PET-MAD-S 1.6 (machine-learned potential) gives PbSi3C2Ge2 (Cmm2) an E_f of 0.5 eV atom⁻¹.
DFT (PBE) predicts that Pd3B (Pnma) has a N(E) within ~0.4 eV of EF of 0.382 states/eV per atom.
PET-MAD-S 1.6+D3(BJ) (machine-learned potential) gives a 2D form of ordered InSe0.5S0.5 (P3m1) (2L) an energy of cleavage of 0.3 J m⁻².
DFT (PBE) gives Zn5Pd5YLa (P3m1) a N(E) within ~0.4 eV of EF of 0.417 states/eV per atom.
HSE06 hybrid DFT gives ordered GeS0.5Te0.5(010) (Cm) (16.1 Å thick film) a calculated lowest direct bandgap of 1.330 eV.
PET-OMat-S (machine-learned potential) gives Co substituting for Ni in rammelsbergite (NiAs2) (Pnnm) (1 in 8) an energy of substitution of 0.0 eV.
r2SCAN+D3(BJ)-ATM predicts that a 2D form of WSSe (Pm) (4L) has an energy of cleavage of 0.3 J m⁻².
DFT (PBE) predicts that WGe2 (I4/mmm) has a N(E) within ~0.2 eV of EF of 0.309 states/eV per atom and an average band velocity magnitude at EF of 4.637 10⁵ m/s.
PBE+D3(BJ) predicts that InTe(010) (C2/m) (6.7 Å thick film) (remark: doubtful: it includes the strain energy of another functional's geometry) has a γ_surf of 0.6 J m⁻².
r2SCAN meta-GGA predicts that beta1-ZnNi(110) (9.4 Å thick film) has a N(E) within ~0.2 eV of EF of 0.451 states/eV per atom.
DFT (PBE) predicts that CsCl-type AuMg(110) (16.1 Å thick film) has a N(E) within ~0.2 eV of EF of 0.321 states/eV per atom.
DFT (PBE) gives Pb substituting for Ga in A15 Nb3Ga (Pm-3n) (1 in 8) a N(E) within ~0.4 eV of EF of 1.246 states/eV per atom.
DFT (PBEsol) gives Co2Ge(010) (Pnma) (5.7 Å thick film) a ⟨dNN⟩ of 2.379 Å, an extent of the slab's atomic coordinates along the surface normal of 4.229 Å and a minimum interatomic distance of 2.364 Å.
r2SCAN meta-GGA gives Ti replacing W (Ti(W)) in Mo2WTa (P2/m) (12.5% Ti doping) a N(E) within ~0.4 eV of EF of 0.469 states/eV per atom.
DFT (PBE) gives a 2D form of ordered W0.5Mo0.5S2 (Pm) (1-layer-thick film) an electron affinity of 4.0 eV.
DFT (PBEsol) predicts that ordered AlSb0.5As0.5 (P-4m2) has a crystallographic density Dx of 4.002 g/cm3, a ⟨dNN⟩ of 2.534 Å, a mean nearest-neighbour (NN) distance of antimony for a coordination number of 4 of 2.633 Å and a mean nearest-neighbour (NN) distance of arsenic for a coordination number of 4 of 2.501 Å.
PET-OMat-S (machine-learned potential) predicts that a neutral Ti vacancy (site 1 of 2) in BaSrTi2O6 (R3m) (30-atom cell, from the pure elements) has a formation energy of 13.8 eV.
r2SCAN meta-GGA predicts that Nb2AlN3 (C2/m) has a N(E) within ~0.4 eV of EF of 0.311 states/eV per atom.
DFT (PBE) gives the (110) surface of MnCoPd2 (Pmmm) (4.4 Å film) a magnetic moment of 1.7 μB per atom.
DFT (PBEsol) gives AuPt(11-20) (P-6m2) (12.5 Å thick film) a N(E) within ~0.2 eV of EF of 0.612 states/eV per atom.
r2SCAN meta-GGA gives a neutral native Ru interstitial (Ru(i)) in Ni2RuSi6 (Immm) (simulation box of 36 atoms) a N(E) within ~0.4 eV of EF of 0.214 states/eV per atom.
DFT (PBEsol) predicts that TiKSe2 (R3m) has a cell volume per atom of 23 Å³ per atom.
DFT (PBEsol) predicts that Hf substituting for Y in YNbO4 (P21) (1 in 4) (remark: doubtful: the moment doesn't fit the electron count, so bands are partly filled on this k-mesh) has a M_tot per cell of 0.583 μ_B and a largest single-site spin moment (m_max) of 0.072 μ_B.
DFT (PBEsol) gives Sn2Pb3S5(010) (C2/m) (11.7 Å thick film) a γ_surf of 0.2 J m⁻².